compound & system & theory & remark & infrared band strength per cell for out-of-plane polarisation [km/mol] \\
\hline
(101) surface of α-cristobalite SiO$_{2}$ with 4.9 Q³ silanols/nm² & band of the umbrella of CH3 bonded to C (2 modes per cell) at the reacting site after the step O-HfCl3* + iPrOH → O-HfCl2(OiPr)* + HCl (earlier: HfCl4 binds at O-H and loses Cl as HCl), simulation cell of 1.6 nm² & DFT (PBEsol) & not checked against measurements; another conformer than in r2SCAN+rVV10; the product may have lower forms & 5.4 \\